When substitutional Ni on the Li site (site 2 of 2) in Li3AlGa2O6 (C2/m, No. 12) (1 in every 12 substituted) is calculated with r²SCAN, the net μ_spin per cell is 1 μB and the maximum local spin moment is 0.938 μB.

We ran LDA on a neutral Cs vacancy (13-fold site) in Cs3Na3As2 (R-3m) (32-atom cell) (remark: doubtful: the moment doesn't fit the electron count, so bands are partly filled on this k-mesh) and found that its net μ_spin per cell is 0.785 μB and its maximum local spin moment is 0.062 μB.

When substitutional P on the Se site in wurtzite magnesium selenide (P6_3mc, No. 186) (1 in every 24 substituted) is calculated with WC, the net μ_spin per cell is 1 μB and the maximum local spin moment is 0.612 μB.

We ran mTASK on a neutral Li vacancy defect (site 2 of 5) in Li8TeSe3O16 (P2, No. 3) (periodic cell with 28 atoms) and found that its net μ_spin per cell is 1 μB and its maximum local spin moment is 0.719 μB.

When a neutral Nb vacancy defect (site 1 of 3) in TaNb3O10 (P1, No. 1) (periodic cell with 28 atoms) is calculated with r2SCAN+D3(BJ), the net μ_spin per cell is 1 μB and the maximum local spin moment is 0.395 μB.

When substitutional Re on the Si site in MgCu2SiS4 (Pmn2_1, No. 31) (1 in every 4 substituted) is calculated with r²SCAN, the net μ_spin per cell is 1 μB and the maximum local spin moment is 0.493 μB.

We ran r²SCAN on a neutral Cl vacancy in Cs2HfF4Cl2 (C2/m) (36-atom cell) and found that its net μ_spin per cell is 1 μB.

When a neutral Ge vacancy defect (4-fold site) in Fe2Ge3 (P-4c2, No. 116) (periodic cell with 40 atoms) is calculated with r²SCAN (remark: doubtful), the net μ_spin per cell is 4 μB and the maximum local spin moment is 2.201 μB.

We ran TASK on a neutral native Ta interstitial in LuTaO4 (lutetium orthotantalate) (P2_1/c, No. 14) (periodic cell with 48 atoms) and found that its net μ_spin per cell is 1 μB and its maximum local spin moment is 0.362 μB.

When substitutional Zn on the Al site (site 2 of 2) in Ga3Al4N7 (R-3m, No. 166) (25% Zn doping) is calculated with PBEsol+U (remark: doubtful), the net μ_spin per cell is 0.000 μB and the maximum local spin moment is 0.000 μB.

When substitutional Cl on the S site in Ag3VSSe3 (R3m, No. 160) (1 in every 4 substituted) is calculated with r²SCAN, the net μ_spin per cell is 1 μB and the maximum local spin moment is 1.279 μB.

We ran PBEsol on substitutional As on the O site (1-fold site) in a sheet of ZrW2O8 (zirconium tungstate) (1 in every 24 substituted) and found that its net μ_spin per cell is 1 μB and its maximum local spin moment is 0.368 μB.

When P substituting for S (next to 1 Ca and 5 Sr) in Sr3CaS4 (Cmmm) (1 in 16) is calculated with PBEsol, the net μ_spin per cell is 1 μB.

When substitutional Sc on the Mg site in chalcopyrite magnesium silicon arsenide (1 in every 16 substituted) is calculated with RS-DDH (remark: doubtful), the net μ_spin per cell is 1 μB.

We ran optPBE-vdW on substitutional Bi on the Ge site in BeCdGeO4 (I-4, No. 82) (1 in every 5 substituted) and found that its net μ_spin per cell is 0.925 μB and its maximum local spin moment is 0.149 μB.

We ran r²SCAN on substitutional Cr on the Mn site in KMnCO3F (P-6c2, No. 188) (1 in every 6 substituted) (remark: not the ground state) and found that its net μ_spin per cell is 29 μB and its maximum local spin moment is 4.359 μB.

We ran PBEsol on substitutional Fe on the Mo site (next to 5 S and 1 Te) in W2Mo2S7Te (Pm, No. 6) (1 in every 4 substituted) and found that its net μ_spin per cell is 2 μB and its maximum local spin moment is 1.995 μB.

When substitutional Ge on the N site in MgCN2 (magnesium carbodiimide) (R-3m, No. 166) (1 in every 32 substituted) is calculated with r²SCAN, the net μ_spin per cell is 1 μB.

We ran PBEsol on substitutional Ir on the Pt site in L10 NiPt (1 in every 16 substituted) (remark: doubtful) and found that its net μ_spin per cell is 14.54 μB.

We ran BLYP on substitutional Fe on the Cu site in delafossite copper(I) aluminate (R-3m, No. 166) (25% Fe doping) and found that its net μ_spin per cell is 3 μB and its maximum local spin moment is 2.874 μB.

We ran r2SCAN+rVV10 on neutral H at an interstitial site in PdPbF6 (R-3m, No. 166) (periodic cell with 32 atoms) and found that its net μ_spin per cell is 1 μB and its maximum local spin moment is 0.638 μB.

We ran optB88-vdW on substitutional Cd on the Al site in Ca3Al3Si2TaO14 (P321, No. 150) (1 in every 9 substituted) and found that its net μ_spin per cell is 1 μB and its maximum local spin moment is 0.215 μB.

When substitutional Fe on the Cu site in tetragonal copper cadmium germanium selenide (1 in every 8 substituted) is calculated with PBEsol, the net μ_spin per cell is 3.084 μB and the maximum local spin moment is 2.771 μB.

When Mo substituting for Si (site 1 of 3) in 6H-SiC (P63mc) (4.17% Mo) is calculated with PBEsol (remark: doubtful: the moment doesn't fit the electron count, so bands are partly filled on this k-mesh), the net μ_spin per cell is 1.75 μB and the maximum local spin moment is 0.847 μB.